TiNb5SnTe (Fmmm, #69) by r2SCAN+rVV10 → density 8.67 g/cm³, cohesive energy 5.90 eV/atom, states at Fermi level 0.77 per eV per atom